RuAl5 (P-62m); HSE06 hybrid DFT; lowest zone-center optical phonon frequency (negative if imaginary): 127.7 1/cm
CdAs₂ (I4₁22), -1.5% [110] uniaxial strain; GGA-PBEsol; lowest zone-center optical phonon frequency (negative if imaginary): 46.98 1/cm
rhombohedral MoS₂, under 1 GPa pressure; rev-vdW-DF2; lowest zone-center optical phonon frequency (negative if imaginary): 283.6 1/cm
CsGaAsH (P3m1); PET-OMat-S (machine-learned potential); lowest zone-center optical phonon frequency (negative if imaginary): 58.16 1/cm
Cs₂YbCl₄ (I4/mmm), (001)-plane biaxial strain: +1.5%, cell clamped out of plane; HSE06 hybrid DFT; lowest zone-center optical phonon frequency (negative if imaginary): 26.50 1/cm
Ga₅P₄Sb (Imm2), -0.5% isotropic strain within the (100) plane; PET-MAD-S 1.6 (machine-learned potential); lowest zone-center optical phonon frequency (negative if imaginary): 62.83 1/cm
PbSe (P3m1); r2SCAN+rVV10; lowest zone-center optical phonon frequency (negative if imaginary): 119.9 1/cm
PbSnTe₂ (R3m); HSE06 hybrid DFT; lowest zone-center optical phonon frequency (negative if imaginary): 41.74 1/cm
NaAgCdGeSe₄ (I-4), +1% [100] uniaxial strain; HSE06 hybrid DFT; lowest zone-center optical phonon frequency (negative if imaginary): 33.63 1/cm
L11 PtCu; rev-vdW-DF2; lowest zone-center optical phonon frequency (negative if imaginary): 107.2 1/cm
Nb₅Cr (Cmmm), (010)-plane biaxial strain: -3.6%, cell clamped out of plane; SevenNet-l3i5 (machine-learned potential); lowest zone-center optical phonon frequency (negative if imaginary): 103.1 1/cm
HfZr₄Se₁₀ (P-3m1); r2SCAN+rVV10; lowest zone-center optical phonon frequency (negative if imaginary): 13.64 1/cm